DFT results

DD-PBE0 on HSE06 geometries gives a defect pair of a Mg-on-Ga substitution and a F-on-N substitution (Mg$_{Ga}$–F$_{N}$) in alpha-gallium nitride (charge 0, spin 1/2, about C1 symmetry, nucleus: Ga with 4 N at 1.94 to 1.95 Å, 3.15 Å from the atom with the most spin) (remark: this charge is never the stable one) a ⁶⁹Ga quadrupole coupling constant of -3.49 MHz and a spin-up minus spin-down electron count in the atom's Voronoi cell of 0.010 electrons.